Calculated properties

- CdZn3S3Se (P3m1): r2SCAN calculated widest DOS gap near the Fermi level EF 1.249 eV, calculated gap between the highest occupied and lowest unoccupied levels 1.249 eV
- α-tellurium dioxide (100), 7.3 Å film: mBEEF calculated bandgap 3.40 eV [measured: bulk TeO2 (P41212): optical gap = 3.5 eV]
- CaPt3PdB (#191): WC density of states N(E) averaged over approximately EF ± 0.4 eV 0.469 states/eV per atom
- Mg2CdHgSe4 (I-4): r2SCAN C33 63.50 GPa, C44 23.61 GPa, ν_VRH 0.356, isotropic aggregate VP 3.758 km s⁻¹, speed of sound (shear waves, polycrystal) 1.779 km s⁻¹, Debye temperature from elastic constants 197.1 K
- InAl5P2As4 (#156), neutral In vacancy (V_In), 48-atom cell, from the pure elements: r2SCAN ΔEf 2.96 eV
- HfZr3N4 (110) (#123), 11.4 Å film: LDA work function 2.67 eV
- Au2Zn3 (#164), Pd on the Au site (Pd_Au), 1 in 18: r2SCAN+rVV10 substitution energy -0.42 eV
- MgCd2ZnO4 (#10): HSE06 a 5.459 Å, b 3.151 Å, cell length c 5.543 Å
- CoNiCu4 (11-20) (#156), 7.5 Å film: BEEF-vdW magnetization M 0.37 Bohr magnetons per atom
- Pt3Cu (R-3m): AM05 (remark: doubtful: it includes the strain energy of another functional's geometry) formation energy -0.05 eV atom⁻¹
- KLiHgF6 (11-20) (#149), 5.4 Å film: r2SCAN average distance from each atom to its closest neighbor 1.974 Å, extent of the slab's atomic coordinates along the surface normal 4.822 Å, minimum interatomic distance 1.786 Å
- Rb6In5GeAs6 (#1), far pair: HSE06 (remark: doubtful: it includes the strain energy of another functional's geometry) defect–defect interaction energy (negative if attractive) -0.142 eV
- Fe2PtPdNi2 (110) (#123), 7.4 Å film: WC work function 4.54 eV
- ZrSnSe4 (#13): HSE06+D3 calculated Eg (direct) 1.093 eV
- W3ReS4Se4 (#25), Te on the Se site (Te_Se) (site 2 of 2), 1 in 8: r2SCAN density of states N(E) averaged over approximately EF ± 0.4 eV 0.182 states/eV per atom, spin polarisation in the vicinity of the Fermi level 10.85 %, total magnetization of the cell 0.938 μB, highest spin magnetic moment among all atomic sites 0.351 μB
- Ni2CuAl4 (11-20) (#166), 8.1 Å film: r2SCAN surface energy σ 1.61 J/m^2
- NbSn3S7Se (#156): r2SCAN+D3(BJ) a 3.606 Å, cell length c 24.03 Å
- Ti2Co3Ni4Al5 (P4mm): r2SCAN formation energy -0.54 eV atom⁻¹
- SrRh2As2 (100) (#139), 6.0 Å film: r2SCAN work function 4.11 eV
- InGa5Al2N8 (P3m1), neutral Al interstitial, 48-atom cell: r2SCAN greatest distance moved by any host atom 0.844 Å
- Mg5Rh6Cu (C2/m), Fe substituting for Rh (next to 2 Cu, 6 Mg and 6 Rh), 1 in 12: r2SCAN+rVV10 density of states N(E) averaged over approximately EF ± 0.4 eV 0.643 states/eV per atom, spin polarisation in the vicinity of the Fermi level -6.98 %, total magnetization of the cell 4.035 μB, highest spin magnetic moment among all atomic sites 3.311 μB
- IrNi4, (100)-cut slab, about 8 Å thick ({310} on the underlying cubic axes), with Fe for the outermost Ni: HSE06 calculated bandgap 0.00 eV
- Hf4Co7Si6 (#229), Au on the Co site (Au_Co) (6-fold site), 1 in 14: vdW-DF-cx (remark: doubtful: it includes the strain energy of another functional's geometry) substitution energy 1.43 eV
- Hf6N2O (P-31m), P substituting for N, 1 in 6: r2SCAN density of states N(E) averaged over approximately EF ± 0.4 eV 0.574 states/eV per atom